First-principles data

reaction Ir(CH2CHCHCH2)(Cp)* + H* → Ir(CH2CHCHCH2)* + CpH* on Ir(211) precovered with 5.5 H per nm², in-plane cell area 1.82 nm²; rev-vdW-DF2 (remark: the barrier may be far too high, as the path may not begin at the reactant's lowest pose; the barrier may be too low, as DFT didn't follow the whole path; a lower path may have been missed; DFT didn't follow the whole path; the saddle is mainly another motion than the bond's breaking); Ir-C distance in the transition state (breaking bond): 2.11 Å; C-H distance in the transition state (forming bond): 1.11 Å; magnitude of the transition state's imaginary frequency (rigid slab): 44 cm-1; net Bader charge on the adsorbate in the transition state: 0.24 e; zero-point correction to the forward barrier: 0.06 eV